O6 Pb1 Sr1 Ti1 Zr1 (Pmm2, no. 25); PBE; formation energy per atom: -2.77 eV per atom
Ti2InC MAX phase, magnesium substitutional on indium, substituted fraction x = 1/8; r2SCAN+SOC; electronic DOS in a window of about ±0.4 eV centered on the Fermi energy: 0.384 states/eV per atom
In2 Ni3 Sb2 (C2/m, no. 12); PBEsol; formation energy per atom: -0.21 eV per atom
ordered Zr0.5Ti0.5N (P-6m2, no. 187); PBEsol; electronic DOS in a window of about ±0.2 eV centered on the Fermi energy: 0.272 states/eV per atom
W3S5Se (Cm), Mo substituting for W (next to 5 S and 1 Se), 1 in 9; PET-MAD-S 1.6+D3(BJ) (machine-learned potential); ΔE_sub: -0.19 eV
GaAlO3 (R-3), (0001) surface, 17.9 Å film; WC; electron affinity: 3.15 eV
tetragonal rutile tin dioxide(110) surface, 13.5 Å slab; r²SCAN; VBM depth below vacuum: 7.84 eV [measured: SnO2 (P42/mnm): ionisation energy 7.9 eV]
VCr2Se2Te4, sheet; r²SCAN; electronic DOS in a window of about ±0.4 eV centered on the Fermi energy: 0.407 states/eV per atom; spin polarization near the Fermi level: 44.14 %; maximum local spin moment: 2.613 μ_B
Ag1 F1 Se1 Sr1(100) surface (P4/nmm, no. 129), 6.3 Å slab; PET-OMAD-S+D3(BJ) (machine-learned potential); surface energy σ: 1.12 J m-2
W2SSe3 (P-6m2), neutral Se-on-S antisite, 36-atom cell, from the pure elements; r2SCAN+D3(BJ); E_form: 0.46 eV
Cd1 Sc3(0001) surface (P6_3/mmc, no. 194), 10.4 Å slab; PBEsol (remark: doubtful: it includes the strain energy of another functional's geometry); surface energy σ: 1.32 J m-2
ordered In0.5Ga0.5Se (P4/mmm, no. 123); rev-vdW-DF2; electronic DOS in a window of about ±0.4 eV centered on the Fermi energy: 0.379 states/eV per atom